Fe3Al2Si3(001) (space group No. 2), outermost layer Si, subsurface Fe by r²SCAN → E_vac − E_F 4.5 eV
Mn3Al2B2(001) (space group No. 65), outermost layer Al2B2, subsurface 3 Mn by r²SCAN → E_vac − E_F 4.7 eV
Ca4PdGa3(100) (space group No. 25), outermost layer Ca2Ga2, subsurface Ca2PdGa by r²SCAN → E_vac − E_F 3.0 eV
TiVN2(001) (space group No. 123), outermost layer VN, subsurface TiN by r²SCAN → E_vac − E_F 3.1 eV
Pd3In(110) (space group No. 221), outermost layer PdIn, subsurface 2 Pd by r²SCAN → E_vac − E_F 4.4 eV
21R-silicon carbide(10-11), outermost layer C, subsurface Si, C, Si and C by r²SCAN → E_vac − E_F 4.8 eV [observed: SiC (phase not stated): work function 3.5 eV (effective Richardson value, thermionic emission)]
CrTeSe4(100) (space group No. 10), outermost layer Se, subsurface Se and CrTe by r2SCAN+rVV10 → E_vac − E_F 5.7 eV
La6AsTe3S2(131) (space group No. 12), outermost layer 3 La, subsurface AsTe3S2 by r2SCAN+rVV10 → E_vac − E_F 2.6 eV